Calculations on tetragonal Sn2ZrTiAs2 (No. 99) (fixed TiZrSn2Sb2 cell) with HSE06 yield a theoretical bandgap energy of 0.0 eV.
With LDA, we obtain for rhombohedral MgGeSe2 (No. 166) (remark: doubtful: it includes the strain energy of another functional's geometry) a ΔHf of -0.7 eV/atom.
With HSE06, we obtain for monoclinic NiCaBa (No. 11) (-1% strain applied along the [100] axis) a theoretical bandgap energy of 0.0 eV.
With r2SCAN, we obtain for tetragonal Ag2BeGeO4 (No. 82) a unit cell dimension a of 4.955 angstrom, a cell length c of 7.670 angstrom, a ρ_calc of 6.374 g cm⁻³ and a mean nearest-neighbour distance of 1.847 angstrom.
With PBEsol, we obtain for monoclinic HfLi2Na2O4 (No. 12) a compression modulus of 72 GPa.
With r2SCAN, we obtain for rhombohedral GaCdSbTe (No. 160) a ΔHf of -0.4 eV/atom.
Calculations on tetragonal aluminum nitride (No. 136) (pressurized to 12 GPa) with r2SCAN yield a unit cell dimension a of 5.169 angstrom, a cell length c of 3.063 angstrom, a ρ_calc of 3.327 g cm⁻³, a mean nearest-neighbour distance of 1.829 angstrom, a shortest Al–neighbor distance in the first coordination shell of 1.829 angstrom and a distance from Al to its farthest first-shell neighbor of 1.878 angstrom. In the lab, AlN (hexagonal, P63mc) at ambient pressure shows a density of 3.26 g/cm³ (theoretical).
Calculations on monoclinic Hf2GeS4Se2 (No. 8) with B3LYP yield a theoretical bandgap energy of 1.4 eV.